First-principles data

At the r²SCAN+rVV10 level, antipolar orthorhombic (Pbca) HfO2 with Sr on 6.25% of the cation sites and Ta on 12.5% of the cation sites (stress-free, one quasi-random Hf26Ta4Sr2O64 cell) shows a mean net Bader charge of Ta of 3.03 e, a mean net Bader charge of Hf of 2.73 e, a mean net Bader charge of Sr of 1.58 e and a mean net Bader charge of O of -1.35 e.